| Crystal | Symmetry | Case | Theory | Remark | Result |
|---|---|---|---|---|---|
| Y3InS | Cmcm | Se substituting for S, 1 in 6 | HSE | - | substitution energy 0.70 eV |
| PbPdF₄ | #140 | neutral Pdᵢ defect, vs. pure elements, 24 atoms/cell | GGA-PBEsol | - | formation energy 2.42 eV |
| K₄CdBi₂ | #166 | - | PET-MAD-S 1.6 (machine-learned potential) | - | bulk modulus 12 GPa |
| Ru5Rh | R32 | (10-10) surface, 8.1 Å film | vdW-DF-C09 | - | work function 4.39 eV |
| ZrIrIn₅ | #123 | neutral Vac_In defect (11-fold site), supercell size: 28 atoms | HSE | - | density of states within about 0.4 eV of the Fermi level 0.309 states/eV per atom |
| PdAl | P213 | Sn substituting for Al, 1 in 16 | r²SCAN | - | lattice constant a 4.892 Å; mean distance from the doped site to its 7 nearest neighbours 2.687 Å; change in volume per atom 1.677 % |
| HfNb2TiO8 | Cmm2 | (010) surface, 10.1 Å film | GGA-PBEsol | - | work function 4.11 eV |
| La₂GeI₂ | #164 | free-standing 2D crystal, thickness 1 layer | PBEsol+D3 | - | electron effective mass 0.20 m_e |
| D019 WIr3 | P63/mmc | Pb substituting for W, 1 in 6 | HSE | - | density of states within about 0.4 eV of the Fermi level 0.370 states/eV per atom |
| GaSI | #31 | - | HSE06+D3(BJ) | - | calculated widest gap near the Fermi level 2.022 eV; calculated gap between filled and empty levels 2.022 eV |
| ScZrSnC (112̄0) | #186 | film 5.0 angstroms in thickness | GAM | - | density of states within about 0.2 eV of the Fermi level 0.812 states/eV per atom |
| RhCu5 | P4/mmm | (110) surface, 7.3 Å film | vdW-DF3-opt1 | doubtful | density of states within about 0.2 eV of the Fermi level 0.851 states/eV per atom |